Computed values

Formula, Space group, Functional, Remark, ΔE_f [eV atom⁻¹]
monoclinic CdHgS4Zn2, No. 8, MACE-MPA-0+D3(BJ) (machine-learned potential), -, -0.63
CaLaCu4, Imm2, PET-OMat-S (machine-learned potential), -, -0.17
rhombohedral Al5As4B2Sb3, No. 160, MACE-MPA-0 (machine-learned potential), -, -0.03
tetragonal AuCaHg3, No. 107, GGA-PBEsol, -, -0.35
hexagonal Co3Si2Zr, No. 191, HSE, -, -0.45
rhombohedral Cd2Pb3S3Te2, No. 160, HSE, -, -0.50
orthorhombic AlCoCuTa, No. 25, HSE, doubtful: it includes the strain energy of another functional's geometry, 0.13
monoclinic LiPSSe, No. 6, vdW-DF2, -, -0.68
orthorhombic AgV5, No. 65, HSE, -, 0.16
monoclinic Ga2SSeTe, No. 9, vdW-DF3-opt1, -, -0.54
tetragonal B2InN4Sc, No. 121, GGA-PBEsol, -, -0.52
rhombohedral Cl6GeNa2Zn, No. 146, GGA-PBEsol, -, -1.32
rhombohedral AlInSb4Ti2, No. 160, r²SCAN, -, -0.12
Ti3Ru3IrRh2Al3, Imm2, optB88-vdW, doubtful: it includes the strain energy of another functional's geometry, -0.97
tetragonal Br6PoRb2, No. 87, SG4, -, -1.18
rhombohedral Hf3SSe5, No. 146, optB88-vdW, doubtful: it includes the strain energy of another functional's geometry, -1.45
tetragonal Ir3PdY4, No. 123, rMS-RPBEl, -, -0.77
tetragonal Cu3Nb, No. 139, HSE, doubtful: it includes the strain energy of another functional's geometry, 0.16
Pb4MgS3Se2, I4mm, PET-MAD-S 1.6 (machine-learned potential), -, -0.83
orthorhombic Cd2Pb2SSe2Te, No. 38, HSE, -, -0.48
Cu2MnTiS2Se2, Fmm2, r²SCAN+rVV10, not the ground state, -0.86
Au2In2CuSb, R3m, HSE, -, -0.10
hexagonal AgCa2CuP2, No. 187, vdW-DF2, -, -0.81
Sn7S3Se4, R3m, PET-OMAD-S (machine-learned potential), -, -0.45